Task: estimate the r2SCAN result for trihafnium tetranitride [C2/m, monoclinic].
Answer: mean separation ⟨d⟩ between hafnium and its 6 closest neighbors 2.210 angstrom